vdW-DF3-opt2 predicts that CdInGaSnAs<sub>4</sub> (I-4, #82) has a volume of 27.0 Å³ per atom.